Simulation summary

PBE predicts that CuBiCl4 (space group Cmmm) has a calculated band gap of 0.91 eV.
PBE predicts that CdPb₃Se₂Te₂ (space group R3m, no. 160) (under +1.5% shear between [112̄0] and [11̄00]) has a calculated band gap of 0.61 eV.